First-principles data

## Na8CeZr3O12 (space group C2), gap: HSE06, wavelength: 589, thickness: 500
an independent-particle absorption spectrum (r2SCAN, shifted to HSE06's gap) results
computed blueshift of the optical absorption onset from the electronic band gap: 0.33 eV
refractive index at 589 nm: 1.83
optical birefringence at 589 nm: 0.090